DFT results

Ba2SrMgSe2S2 (Pm), 3 + 3 superlattice by MACE-MPA-0 (machine-learned potential) => formation energy -1.79 eV per atom
HfTiI₅Br (Amm2, orthorhombic), (2+2) SL by r2SCAN+D3(BJ) (remark: doubtful: it includes the strain energy of another functional's geometry) => formation energy -1.34 eV per atom